Calculated properties

Task: estimate the GGA-PBEsol result for the molybdenum adatom on the aluminum-terminated (201) face of Al8Mo3 in the C2/m structure (ideal cut, cell with β = 101°) (remark: not checked against measurements; its lowest form is Mo on Al's site plus Al adatom; may not be converged with the cell's size; uses lower magnetic states in which it wasn't relaxed; another, rearranged cut of this plane is lower; this ideal face wouldn't be stable in equilibrium).
Answer: effective formation energy at 300 °C relative to the stoichiometric bulk crystal 0.66 eV